| Crystal | Case | Theory | Remark | ΔE relative to the polar Pca2_1 film [meV per formula unit] |
|---|---|---|---|---|
| monoclinic (P21/c) HfO2 with Si on 6.25% of the cation sites | clamped to the polar phase's (001) plane at -1% biaxial strain, in its own lowest orientation, one quasi-random Hf30Si2O64 cell | r2SCAN+rVV10 | not checked against measurements; the monoclinic phase is strongly distorted | -18.7 |